{"formula": "melt-quenched amorphous InGaZnO4 (quench rate 3 K/ps)", "case": "O atom (bonded to 2 In and 1 Ga; 2.57 Å from the defect) at interstitial H (charge +1; as a hydroxyl; nearest metals Zn at 2.4 Å, In at 2.6 Å, In at 2.7 Å, Zn at 2.9 Å and Zn at 3.0 Å)", "xc": "r²SCAN", "remark": "not checked against measurements; a learned potential made the glass; without the cell's charged background, about 0.2 eV higher per unit of positive charge; with the core hole its sign may differ", "initial-state ΔBE(O 1s) vs. the O mean in the defect-free film [eV]": -0.05, "ΔE_B(O 1s, initial state) with respect to the same site in the defect-free cell [eV]": 0.11}